DFT results

Sn2SSe (Pmn21), +1% biaxial strain in the (010) plane by LDA -> cell volume per atom 24.7 Å3/atom